Formula	Space group	Case	Functional	Remark	Result
Pca2_1 HfO<sub>2</sub> (001) slab in vacuum (6 cation layers)	-	polar c axis, 1 O replaced by N on the positive surface and 1 by F on the negative surface per 26 Å² cell	one-shot HSE06 on r²SCAN+rVV10 orbitals and geometries	not checked against measurements	surface energy γ (mean of both faces, relative to the crystal and free HF and NH3 and H2O at 0 K) 2.21 J m⁻²; energy relative to the bulk monoclinic (P21/c) phase and free HF and NH3 and H2O at 0 K 675.3 meV per cation; ΔE<sub>bulk</sub> of the parent phase relative to the m-phase (P21/c) 71.9 meV per cation
a free-standing (110) film of 8 cation layers cut from polar orthorhombic (Pca21) ZrO2	-	polar axis c, 1×2 cell, bare	LDA on r²SCAN+rVV10 geometries	not checked against measurements	surface energy γ (mean of both faces) 1.72 J m⁻²; total energy relative to the bulk m-phase (P21/c) 539.3 meV per cation; ΔE<sub>bulk</sub> of the parent phase relative to the m-phase (P21/c) 40.1 meV per cation; magnitude of the vacuum potential step across the slab 0.00 eV
a free-standing (100) film of 6 cation layers cut from polar orthorhombic (Pca21) Hf0.5Zr0.5O2	-	polar axis c, Hf and Zr in alternate planes, with 2 H2O taken up on each face per 26 Å² cell	r²SCAN on r²SCAN+rVV10 geometries	the same calculation in r2SCAN+rVV10 missed its lab check	surface energy γ (mean of both faces, relative to the crystal and free H2O at 0 K) -0.10 J m⁻²; ΔE<sub>ads</sub> per H<sub>2</sub>O vs. the bare slab (exothermic if negative) -1.352 eV
freestanding anatase (I41/amd) TiO<sub>2</sub> (101) slab with 2 cation layers	-	pristine surface	HSE06 on r²SCAN+rVV10 geometries	not checked against measurements	surface energy γ (mean of both faces) 0.52 J m⁻²; magnitude of the vacuum potential step across the slab 0.00 eV
cubic platinum dialuminide (PtAl<sub>2</sub>)	Fm-3m	(111) surface plane, outer planes as cut: Al/Al/Pt/Al at depths of 0.0/1.7/2.6/3.4 Å	RPBE//rev-vdW-DF2	not checked against measurements	surface energy γ (at mid-range chemical potentials) 1.92 J m⁻²